Simulation summary

r2SCAN+rVV10 run on La2GeTe (space group R-3m) finished: density of states at the Fermi level with spin-orbit coupling = 0.10 per eV per atom
r²SCAN run on Ga4AuSr2Ge3 (space group P-4m2) finished: density of states at the Fermi level with spin-orbit coupling = 0.29 per eV per atom